Calculated properties

| Crystal | Space group | Case | Functional | Remark | Result |
|---|---|---|---|---|---|
| β-AgVO3 | Cm | substitutional N on the O site (N_O), 2a site (0.43, 0, 0.85), in equilibrium with the host's decomposition products | r2SCAN with HSE06 band edges | - | defect formation energy of the -1 charge state for E_F at the valence band edge 5.19 eV |
| Ruddlesden–Popper Sr3Ti2O7 | - | O vacancy defect (Vac_O), 2b lattice site, (x, y, z) = (0, 0, 0.5), growth limit where this defect forms most easily | r2SCAN with HSE06 band edges | further charges may be stable; Its formation energy is below zero at every Fermi level, so either the crystal takes up this defect in bulk, or a competing phase that would limit it isn't listed | defect formation energy of the +2 charge state for E_F at the valence band edge -6.98 eV; defect formation energy of the +1 charge state for E_F at the valence band edge -3.55 eV; defect formation energy of the 0 charge state for E_F at the valence band edge -0.11 eV |
| MgCd2ZnSe4 | I-4 | substitutional Li on the Mg site (Li_Mg), at the allowed chemical potentials that minimize its formation energy | r2SCAN+rVV10 with HSE06 band edges | further charges may be stable | defect formation energy of the +1 charge state for E_F at the valence band edge 1.02 eV; defect formation energy of the -1 charge state for E_F at the valence band edge 1.39 eV |
| MgHgZn2S4 | I-42m | substitutional Al on the Zn site (Al_Zn), at the allowed chemical potentials that minimize its formation energy | r2SCAN with HSE06 band edges | - | defect formation energy of the +1 charge state for E_F at the valence band edge -1.43 eV; defect formation energy of the 0 charge state for E_F at the valence band edge 1.22 eV; defect formation energy of the -1 charge state for E_F at the valence band edge 4.42 eV |
| SrGa2Si2O8 | C2/c | substitutional P on the Si site (P_Si), 8f (0.08, 0.14, 0.51), growth conditions giving the lowest defect formation energy | r2SCAN with HSE06 band edges | - | defect formation energy of the +1 charge state for E_F at the valence band edge -3.19 eV |
| ScInSe2 | R3m | Se vacancy, site 3a at 0 0 0.6, in the growth that favours it most | r2SCAN+rVV10 with HSE06 band edges | further charges may be stable | defect formation energy of the +2 charge state for E_F at the valence band edge 2.29 eV; defect formation energy of the +1 charge state for E_F at the valence band edge 2.67 eV; defect formation energy of the 0 charge state for E_F at the valence band edge 3.07 eV |
| Ag2BeSiSe4 | I-4 | Be-on-Si antisite (Be_Si), at the allowed chemical potentials that minimize its formation energy | r2SCAN with HSE06 band edges | further charges may be stable | defect formation energy of the +1 charge state for E_F at the valence band edge 1.76 eV; defect formation energy of the 0 charge state for E_F at the valence band edge 1.68 eV; defect formation energy of the -2 charge state for E_F at the valence band edge 2.96 eV |
| Ag2PSe3 | P212121 | F on Se's site, site 4a at 0.24 0.2 0.79, in the growth that favours it most | r2SCAN with HSE06 band edges | - | defect formation energy of the +1 charge state for E_F at the valence band edge 0.47 eV; defect formation energy of the -1 charge state for E_F at the valence band edge 2.21 eV |